Simulation summary

1. NiAgCu2Al6 (P3m1), (11-20) surface, 8.3 Å film: DFT (PBEsol) E_surf 1.2 J m⁻²
2. trigonal Nb3W2Mo4 (P-3m1, #164), (10-10) face, 11.7 Å thick film: PET-MAD-S 1.6 (machine-learned potential) E_surf 3.1 J m⁻²
3. tetragonal Ti4CrPd3 (P4/mmm, #123), (110) face, 10.3 Å thick film: r2SCAN meta-GGA (remark: doubtful) E_surf 1.7 J m⁻²
4. orthorhombic Rb3AuSn4 (Pmmn, #59), (100) face, 17.7 Å thick film: N12 (remark: doubtful: it includes the strain energy of another functional's geometry) E_surf 0.2 J m⁻²
5. orthorhombic ordered Mg0.5Zn0.5O (Pmc2_1, #26), (010) face, 5.6 Å thick film: PET-OMat-S+D3(BJ) (machine-learned potential) E_surf 1.5 J m⁻²
6. orthorhombic Ca2MgWN4 (Pmn2_1, #31), (110) face, 9.5 Å thick film: r2SCAN meta-GGA E_surf 0.9 J m⁻²
7. tetragonal CoPt8 (I4/mmm, #139), (110) face, 5.8 Å thick film: DFT (PBEsol) E_surf 2.2 J m⁻²
8. CdZn2S2Te (P3m1), (11-20) surface, 8.1 Å film: DFT (PBEsol) E_surf 0.3 J m⁻²
9. tetragonal Hf2Ge (I4/mcm, #140), (101) face, 8.2 Å thick film: DFT (PBEsol) E_surf 2.2 J m⁻²
10. orthorhombic InAlPAs (Pmn2_1, #31), (100) face, 6.1 Å thick film: r2SCAN meta-GGA E_surf 0.8 J m⁻²
11. rhombohedral Ga4BAs3Sb2 (R3m, #160), (11-20) face, 4.0 Å thick film: HSE06 hybrid DFT (remark: doubtful: it includes the strain energy of another functional's geometry) E_surf 0.5 J m⁻²
12. MgNi4As2 (P42/mnm), (001) surface, 5.5 Å film: DFT (PBEsol) E_surf 1.6 J m⁻²